Task: estimate the WC result for HfTa2Si6 (C222).
Answer: density of electronic states g(E) within roughly 0.2 eV on either side of the Fermi level 0.211 states/eV per atom

Q: What does revPBE give for the Al3GaN3P (11-20) surface (P3m1) (6.6 Å thick film)?
A: The electron affinity is 3.5 eV.